Computed values

1. FeNi₅B₆ [#38]: hybrid DFT (HSE06) near-Fermi-level density of states (DOS, window half-width ≈ 0.4 eV) 0.188 states/eV per atom, spin polarization around the Fermi energy 6.95 %, maximum spin magnetic moment on a single atom 2.294 Bohr magnetons